Simulation summary

Compound; Symmetry; System; Functional; Shear stress [GPa]
orthorhombic ZnSiN2; Pna2_1; [001]–[100] shear strain: +3.6%; MS1; 3.599
Hf2SnS4TeSe; Cm; +2.25% shear strain between [100] and [010]; HSE06+D3(BJ); 0.364